Computed values

Crystal	Symmetry	Case	Method	Result
alpha-iron(001) surface	-	12.5 Å thick	DFT-PBEsol	mean density of states in a window of roughly ±0.2 eV centred on E<sub>F</sub> 1.210 states/eV per atom; spin polarization ratio near the Fermi energy 0.11 %; highest spin moment of any atom 2.860 μ_B
Li1 Zn3	P6<sub>3</sub>/mmc, no. 194	-	DFT-r2SCAN	mean density of states in a window of roughly ±0.2 eV centred on E<sub>F</sub> 0.230 states/eV per atom